Calculated properties

Formula; System; Functional; Magnetization integrated over the atomic spheres of the SiCl at 11.48 fs [Bohr magnetons]; Magnetization integrated over the atomic spheres of the SiCl at 24.11 fs [Bohr magnetons]; Magnetization integrated over the atomic spheres of the SiCl at 39.02 fs [Bohr magnetons]; Magnetization integrated over the atomic spheres of the SiCl at 58.67 fs [Bohr magnetons]; Magnetization integrated over the atomic spheres of the SiCl at 83.4 fs [Bohr magnetons]; Magnetization integrated over the atomic spheres of the SiCl at 111.89 fs [Bohr magnetons]
Si(100)-(2×1), with one Cl on each dimer atom; recoil ejection of SiCl from the surface, kick 25° from the outward normal at a random open azimuth to the group SiCl as a whole, which has 3 Si-Si bonds to the surface and whose Si lies 1.94 Å below the highest atom, 1.18 nm² cell at 0 K, one trajectory after a recoil of 9.442 eV; r2SCAN molecular dynamics; 0.00; 0.00; 0.00; 0.00; 0.08; 0.19